Simulation summary

HSE06 run on Cs3Ag2PbF9 [P-3m1] finished: maximum absolute local magnetic moment on Ag (atomic-sphere integration) = 0.36 μB, maximum absolute local magnetic moment on F (atomic-sphere integration) = 0.11 μB
r2SCAN run on scandium plutonium sulfide Sc3PuS4 [R-3m] finished: size of the spin moment per plutonium atom with spin-orbit interaction included = 4.76 μB, net spin magnetisation including spin-orbit coupling = 5.25 μB per formula unit
r2SCAN run on barium neodymium ruthenium oxide Ba3NdRu2O9 [P63/mmc] finished: Ru–O nearest-neighbor distance = 1.92 Å, Nd–O nearest-neighbor distance = 2.30 Å, Ba–O nearest-neighbor distance = 2.80 Å
r2SCAN+rVV10 shifted to the HSE06 gap run on C11H15NO7S2V [P-1] finished: refractive index extrapolated to infinite wavelength = 1.71, high-frequency relative permittivity = 2.93, real part of the complex refractive index at 589 nm = 1.74, birefringence in the long-wavelength limit = 0.191, birefringence at 589 nm = 0.208, Abbe no. = 34